DFT results

According to PBE+D3(BJ), AlBNAs in #187 has an electron effective mass of 0.15 electron masses.
At the DFT-PBEsol level, TiGe2O6 in #5 shows an electron effective mass of 1.30 electron masses.